Computed values

formula & space group & functional & volume [Å³ per atom] \\
\hline
barium iron copper oxide Ba$_4$FeCuO$_6$ & C2/m, #12 & GGA-PBEsol & 17.0 \\
Cu$_2$Sr$_3$BaO$_4$Se$_2$ & I4mm, #107 & r²SCAN & 18.3 \\